Simulation summary

At the WC level, BeMg₃Te₃S [Cm] (remark: doubtful: it includes the strain energy of another functional's geometry) shows a mixing enthalpy with respect to Cm BeMg₃Te₄ and Cm BeMg₃S₄ of -0.203 meV atom⁻¹.